Simulation summary

Ta2WZrSe8 [P3m1] / v2-sregTM / calculated bandgap energy 0.00 eV
lithium fluoride (LiF), -1.6% biaxial strain in the (110) plane / PBEsol / strain energy 2.916 meV/atom / avg. in-plane stress (+ = tension) -2.872 GPa
HfY$_2$As$_3$ [P-3m1, trigonal] / PBEsol / electronic DOS in a window of about ±0.2 eV centered on the Fermi energy 0.279 states/eV per atom / VRH shear modulus G 63.00 GPa / E$_{VRH}$ 155.8 GPa / elastic tensor component C$_{11}$ 177.7 GPa / elastic tensor component C$_{12}$ 48.53 GPa / elastic tensor component C$_{13}$ 69.09 GPa
Nb$_2$ScK$_3$O$_8$ [P-3m1, trigonal] / MACE-MPA-0 (machine-learned potential) / VRH shear modulus G 23.70 GPa / E$_{VRH}$ 59.29 GPa / elastic tensor component C$_{11}$ 89.40 GPa / elastic tensor component C$_{12}$ 27.80 GPa / elastic tensor component C$_{13}$ 8.21 GPa / elastic tensor component C$_{33}$ 91.23 GPa
CaAl2Si2-type Cd$_2$BaAs$_2$, at 0.5 GPa / PBEsol / volume 26.5 Å³/atom
rock-salt zirconium(III) nitride [Fm-3m, cubic], -2.4% biaxial strain in the (111) plane, other dimensions held / r2SCAN / mean nearest-neighbour distance 2.257 Å / distance from zirconium to the closest atom in its first coordination shell 2.257 Å / longest Zr bond length in the first coordination shell 2.257 Å
GaLiSTe [Cc, monoclinic] / r2SCAN / a-axis length 8.454 Å / length of lattice vector b 8.493 Å / unit-cell edge length c 6.777 Å / mass per unit volume 3.979 g/cm3 / mean nearest-neighbour distance 2.417 Å / β (conventional cell) 125.8 degrees
NbScC$_2$ [R-3m, rhombohedral] / HSE06 (remark: doubtful: it includes the strain energy of another functional's geometry) / formation energy per atom -0.76 eV atom⁻¹
Zn$_3$MgSe$_3$Te [P3m1, trigonal], +1% biaxial strain in the (11-20) plane / MS1 / calculated lowest direct bandgap 0.805 eV
Hf$_3$MgN$_4$ [Pm-3m, cubic] / PET-MAD-S 1.6 (machine-learned potential) / VRH shear modulus G 174.2 GPa / E$_{VRH}$ 422.1 GPa / elastic tensor component C$_{11}$ 532.3 GPa / elastic tensor component C$_{12}$ 99.14 GPa / elastic tensor component C$_{44}$ 150.6 GPa / Poisson's ratio from the Hill-averaged bulk and shear moduli 0.211
MgNaSb [P4/nmm, tetragonal] / r2SCAN / mean phonon thermal conductivity κ$_{ph}$ at a temperature of 300 K 2.368 W/m·K / lattice contribution to the thermal conductivity normal to the c axis at 300 K 2.858 W/m·K / lattice contribution to the c-axis thermal conductivity at 300 K 1.386 W/m·K / average κ$_L$ at 300 K (isotopically pure) 2.431 W/m·K
Al5BiAs2Se3 [Pmm2] / HSE06 / formation energy per atom -0.64 eV atom⁻¹